Simulation summary

We ran DFT-HSE06 on rhombohedral Cd1 Ga1 S1 Sb1 in No. 160 and found that its theoretical least direct gap is 0.87 eV.
We ran DFT-HSE06 on Al4CO4 in Cmc21 and found that its theoretical least direct gap is 5.29 eV, its density is 2.74 g/cm³ and its energy above competing phases is -14 meV/atom.
We ran DFT-r2SCAN on Ca3GaN3 in P63/m and found that its theoretical least direct gap is 1.51 eV.
We ran DFT-HSE06 on orthorhombic Ag2 S3 in No. 43 and found that its theoretical least direct gap is 2.23 eV, its theoretical band gap with spin-orbit coupling is 2.21 eV, its density is 4.04 g/cm³ and its energy above competing phases is 59 meV/atom.
We ran DFT-HSE06 on monoclinic Na3 O6 Sb1 Zn2 in No. 12 and found that its theoretical least direct gap is 4.13 eV, its density is 5.18 g/cm³ and its energy above competing phases is -4 meV/atom.
We ran DFT-HSE06 on Sr4PdO6 in R-3c and found that its theoretical least direct gap is 3.32 eV.
We ran DFT-r2SCAN on tetragonal Cu1 In3 P2 S2 in No. 115 and found that its theoretical least direct gap is 0.29 eV.
When monoclinic Ga3 N4 Y1 in No. 8 is calculated with DFT-HSE06, the theoretical least direct gap is 2.83 eV, the theoretical band gap with spin-orbit coupling is 2.52 eV, the density is 5.67 g/cm³ and the energy above competing phases is 216 meV/atom.